* FeOF (No. 127): r2SCAN+U maximum on-site magnetic moment 3.83 μ_B, μ_0M 0.00 T, ferromagnetic stabilization energy relative to the lowest competing magnetic order -265 meV per magnetic atom; vs expt.: FeOF (P42/mnm): ordered moment 4.8 μB (for Fe, 4.2 K)
* BaPt2Sb2 (No. 129): r²SCAN V/N 24.3 Å³/atom